With HSE06, we obtain for the complex formed by F replacing O and Al replacing Hf (F_O–Al_Hf) in polar orthorhombic hafnium dioxide (space group Pca21) (charge +1, spin 1/2, on the O site with 3 Hf at a mean 2.10 Å, about C1 symmetry, nucleus: O with 1 Al at 1.89 Å and 2 Hf at 2.30 to 2.55 Å, with the most spin) (remark: a lower, rearranged state exists; the electron may be partly the host's own) an atomic p spin population ρp (PAW sphere) of 0.564 electrons. Calculations on one F atom on free-standing graphene with a four-atom hole (one C and its three neighbours) whose 6 rim atoms each carry one H with transition-state theory on RPBE-D3(0) on r²SCAN+rVV10 geometries (remark: not checked against measurements; only between two bound sites, not for getting free; leaving the opening costs more; rough, by a factor of ten or more; no tunnelling) yield a log_10[k(25 °C)/s⁻¹] for crossing the sheet-penetration barrier from the site where it lands of 2.6 and a log_10[k(400 °C)/s⁻¹] for crossing the sheet-penetration barrier from the site where it lands of 8.5. Calculations on the reaction (EtCp)* → cyclo[C(CHCH3)CHCHCHCH]* + H* on Al-terminated Ni2Al3(10-11) with optB88-vdW//rev-vdW-DF2 (remark: the same calculation in rev-vdW-DF2 missed its lab check) yield a transition-state energy relative to the adsorbed reactant of 1.03 eV. With r²SCAN, we obtain for an O atom (bonded to 3 In and 1 Zn; 3.19 Å from the defect) at an O vacancy (charge 0; the missing O was bonded to 3 In and 1 Zn; nearest metals In at 2.0 Å, In at 2.1 Å, In at 2.5 Å, Zn at 2.8 Å and In at 3.0 Å) in a-InZnO (In:Zn = 2:1) (remark: such values missed their lab check; a learned potential made the glass; it may ionize in a larger cell) a ¹⁷O NMR quadrupolar coupling parameter C_Q of 1.77 MHz and an electric-field-gradient (EFG) asymmetry η of 0.71. Calculations on the complex formed by Si on the C site and B replacing C (Si_C–B_C) in 4H-carborundum (4H polytype, charge 0, spin 1/2, on the quasi-cubic site of C and the quasi-cubic site of C, about C1 symmetry, nucleus: Si with 2 C at 1.85 Å, 1 B at 1.92 Å and 1 Si at 2.19 Å, 1.92 Å from the atom with the most spin) with DD-PBE0 on HSE06 geometries yield an integrated spin magnetization in the atom's Voronoi volume of 0.116 electrons. Calculations on diffusion of Sc along the Rh(111)–α-quartz SiO2(0001) coincidence boundary, SiO2 being O-terminated (13:4 coincidence cell, rotation angle 13.9°, SiO2 strained by -1.5% and -1.5%) with PBEsol (remark: the same calculation in r2SCAN missed its lab check; an idealized interface; metastable, as the host can rebuild around the defect) yield a segregation energy from the Rh lattice interior, most stable bulk site as reference (negative = stable segregation) of -2.74 eV. With r²SCAN with semicore states, we obtain for a Zn atom (bonded to 4 O at 1.92 to 2.05 Å) (the higher in coupling of 2 such) in a-GaZnO (Ga:Zn = 1:2) (undefected host, quenched structure no. 5) (remark: such values missed their lab check; a learned potential made the glass) a ⁶⁷Zn quadrupolar coupling constant C_Q of 19.2 MHz. Calculations on silicon–bromine bond cleavage by HF in aqueous media on a halogen-etched silicon surface modeled as a Si(SiH3)3–Br cluster (+1 explicit H2O, [etchant] = 1 M, associative route) with DLPNO-CCSD(T)/CBS//B3LYP-D4 plus ωB97M-V/SMD solvation (remark: this method missed its lab check; the change with temperature is unreliable) yield a log10 of the per-bond transition state theory rate in s⁻¹ at 80 °C in 1 M etchant of 4.2.